DFT results

We ran DFT (PBEsol) on B20 NiSi (P213) (+2.4% uniaxial strain along [001], other dimensions held) and found that its density of states within about 0.2 eV of the Fermi level is 0.341 states/eV per atom, its energy relative to the unstrained cell is 4.964 meV/atom and its uniaxial stress, positive in tension is 5.518 GPa.